DFT results

TiHf2Si6 (No. 21); PET-OMat-S (machine-learned potential); formation enthalpy: -0.4 eV/atom
BaSrZr2O6 (No. 123); PBEsol; lattice constant a: 4.158 Å; unit cell dimension c: 8.314 Å; D_calc: 5.817 g/cc; avg. NN distance r_NN: 2.242 Å; shortest O–neighbor distance in the first coordination shell: 2.052 Å; longest O–X distance (X = first-shell neighbor): 2.105 Å
TaMoW2CN3 (No. 156); r2SCAN; total DOS at the Fermi energy: 0.292 states/eV per atom
SnCdSe2 (No. 123), +1.2% uniaxial strain along [001]; MS2; density of states N(E) averaged over approximately E_F ± 0.2 eV: 0.193 states/eV per atom; energy relative to the unstrained structure: 1.275 meV/atom; uniaxial stress (+ tensile, − compressive): 1.385 GPa
Ti4GeSi (No. 187); PET-OMat-S (machine-learned potential); K_0: 134 GPa
GaAlN2 (R3m), +2.25% shear strain between [11-20] and [1-100]; PBEsol; calculated direct band gap: 2.582 eV
InGaO3 (No. 161), +2% biaxial strain in the (10-10) plane; r2SCAN; calculated band gap E_g: 2.2 eV; vs experiment: unstrained InGaO3 (β-Ga2O3 type, C2/m): band gap = 3.3 eV (approximate)
rhombohedral LaAlO3 (R-3c), +2% uniaxial strain along [0001]; PBEsol; energy relative to the unstrained structure: 4.603 meV/atom; uniaxial stress (+ tensile, − compressive): 7.031 GPa
tetragonal BaTiO3 (No. 99); PBE (remark: doubtful); lowest zone-centre optic mode frequency (negative when imaginary): -131.9 cm-1
hexagonal BN, +3% uniaxial strain along [1-100]; rev-vdW-DF2; lattice constant a: 2.565 Å; unit cell dimension c: 6.597 Å; D_calc: 2.233 g/cc; avg. NN distance r_NN: 1.459 Å; shortest B–neighbor distance in the first coordination shell: 1.459 Å; longest B–X distance (X = first-shell neighbor): 1.485 Å; vs experiment: unstrained BN (hexagonal, graphite type, P63/mmc): a = 2.51, c = 6.69 Å (298 K); unstrained BN (layered, graphite-like, P63/mmc): density = 2.25 g/cm³
KNO3 (No. 59), started as P21/c; PBE (remark: doubtful: it includes the strain energy of another functional's geometry); total energy with respect to the Pnma structure: 36.53 meV/atom
Ge2N2O (No. 36), +2.4% uniaxial strain along [001], other dimensions held; GLLB-SC; calculated direct band gap: 4.260 eV
MnCoSn2 (No. 225), -2.4% biaxial strain in the (111) plane, other dimensions held; PBEsol (remark: not the ground state); avg. NN distance r_NN: 2.673 Å; shortest Mn–neighbor distance in the first coordination shell: 2.676 Å; longest Mn–X distance (X = first-shell neighbor): 2.727 Å
ZrMoO4 (No. 4); PBE; calculated band gap E_g: 0.0 eV
ZrNCl, sheet, +1.5% uniaxial strain in its plane, at right angles to a shortest lattice vector; r2SCAN; energy relative to the unstrained structure: 1.586 meV/atom; uniaxial stress as force per unit width (positive for tension): 1.910 N/m
Cu2CdGeO4 (I4mm), on the lattice of Cu2CdSnO4; MS2; calculated band gap E_g: 0.0 eV